| crystal | symmetry | case | functional | result |
|---|---|---|---|---|
| orthorhombic ordered SnS0.5Se0.5 | Pmm2 | (001) biaxial strain, ε = -1% | PBE+rVV10L | average volume per atom 25.8 Å³/atom |
| HfSSe | P2/m | +0.75% biaxial strain in the (100) plane | PET-OMat-S+D3(BJ) (machine-learned potential) | lowest optical-branch frequency at the BZ center (negative for an imaginary mode) 60.26 cm-1 |